L11 CuNi by GGA-PBEsol -> density 9.423 g/cc, mean nearest-neighbour (NN) spacing 2.472 Å, unit cell dimension a 2.472 Å, c-axis lattice parameter 12.21 Å, minimum distance from Ni to any other atom 2.472 Å
Ga2AsP in Cm, +2% uniaxial strain along [001], other dimensions held by revPBE+D3 -> harmonic mean of the directional hole effective masses 0.182 m0
cubic zinc-blende aluminum nitride, on the lattice of GaN by GGA-PBE -> GH 111.7 GPa, Young's modulus E in the Hill approximation 259.2 GPa, elastic stiffness constant C11 219.9 GPa, elastic stiffness constant C12 80.98 GPa, elastic stiffness constant C44 153.5 GPa; vs experimental value: unstrained AlN (P63mc): shear modulus = 130 GPa; unstrained AlN (phase not stated): Young's modulus = 310 GPa (ceramic, liquid-phase sintered)
Pb3Zn in P63/mmc by GGA-PBEsol -> average DOS within approximately ±0.2 eV of the Fermi level 0.484 states/eV per atom
rutile vanadium dioxide by r²SCAN -> density of states at the Fermi level 0.422 states/eV per atom, DOS spin polarization near EF 100 %, maximum atom-resolved spin moment 0.888 Bohr magnetons, relative total energy (I4/m phase taken as zero) -59.17 meV per atom
L12 scandium trialuminide, on the lattice of ScGa3 by GGA-PBEsol -> average DOS within approximately ±0.2 eV of the Fermi level 0.305 states/eV per atom
Ga8P5As3 in Pm, +1% biaxial strain in the (100) plane by revPBE -> energy difference ΔE with respect to the unstrained lattice 2.056 meV per atom, average in-plane stress (tensile positive) 1.469 GPa
Ru6GeSi in P4/mmm by RPBE -> net magnetic moment μ 0.17 μ_B/atom